Calculations on gallium on the silicon site near the interface of SiO$_2$ on polar-face GaN (amorphous SiO$_2$ on GaN(000-1) (N face), interface no. 2, 2.0 Å from the interface into the SiO$_2$, nearest neighbours 1 N + 3 O) with HISS (remark: one site in one model; the same calculation in HSE06 missed its lab check) yield a 0/-1 trap level above the GaN valence band edge of 1.62 eV.
With HSE06 hybrid DFT, we obtain for interstitial H near the interface of amorphous La2O3 on amorphous SiO2 (3.5 Å into the amorphous SiO2 from interface 2, bonded to 1 O at charge +1, bonded to 1 Si at charge -1) (remark: one site in one model; its depth differs with its charge) a net spin magnetic moment in charge state -1 of 0.00 μ_B, a minimum bond length at the H atom (H–Si bond), charge state -1 of 1.456 angstrom and an atomic charge of H in the intrinsic atomic orbital basis, charge state -1 of -0.15 e.